Computed values

Calculations on Hf<sub>3</sub>ZrN in C2/m, No. 12 with Meep, on r2SCAN yield a wire-grid extinction ratio at 365 nm of 25.5 dB and a wire-grid transmittance at 365 nm of 65 %.